Calculated properties

O-vacancy defect near the interface of an amorphous Y2O3 film on amorphous SiO2, z = 5.3 Å into a-Y2O3 (z = 0 at interface 1), bonding neighbors: 3 Y
functional: HISS
remark: one site in one model; shallow levels aren't counted; a lower structure may be missing
stable charge state q at EF = EV (amorphous Y2O3): 2 e
stable charge q with the Fermi energy at the amorphous Y2O3 conduction-band edge: 0.00 e